Computed values

SrZn2Sb2 in P-3m1, +1.5% biaxial strain in the (0001) plane / PET-OMAD-S (machine-learned potential) / E(ε) − E(0): 3.171 meV/atom / ⟨σ∥⟩ (tension positive): 1.226 GPa
Ca3BN3 in P4/mmm, -3.6% biaxial strain in the (001) plane, other dimensions held / SevenNet-l3i5 (machine-learned potential) / E(ε) − E(0): 22.07 meV/atom / ⟨σ∥⟩ (tension positive): -7.152 GPa
Ge3Si in P-4m2, No. 115, -3% biaxial strain in the (001) plane / DFT-r2SCAN / E(ε) − E(0): 20.08 meV/atom / ⟨σ∥⟩ (tension positive): -5.088 GPa
rock-salt BaSe, +1.5% biaxial strain in the (001) plane, other dimensions held / PET-MAD-S 1.6+D3(BJ) (machine-learned potential) / E(ε) − E(0): 5.296 meV/atom / ⟨σ∥⟩ (tension positive): 1.488 GPa